Computed values

ScCu₂N₂I in I-4m2, no. 119; SevenNet-l3i5 (machine-learned potential); isotropic shear modulus μ (Hill approximation): 28.65 GPa; VRH-averaged elastic modulus E: 79.92 GPa; elastic stiffness c11: 172.6 GPa; elastic stiffness c12: 131.7 GPa; elastic stiffness c13: 94.92 GPa; elastic stiffness c33: 161.2 GPa